Simulation summary

At the HISS level, Ti2W (I4/mmm) (-1.5% biaxial strain in the (001) plane) shows a calculated band gap of 0.00 eV.

According to DFT-r2SCAN, tetragonal LaIrGa₃ (No. 107) has a lowest optical phonon at the zone centre (negative if imaginary) of 62.02 cm⁻¹.